First-principles data

Compound & Symmetry & Functional & Remark & Cu₆ZnO₈–Ag₆ZnO₈ mixing energy (Fm-3m endmembers as reference) [meV/atom] \\
\hline
ZnAgCu₅O₈ & Immm & MACE-MPA-0 (machine-learned potential) & doubtful: the cell and its end members may not have kept one structure & -1.516 \\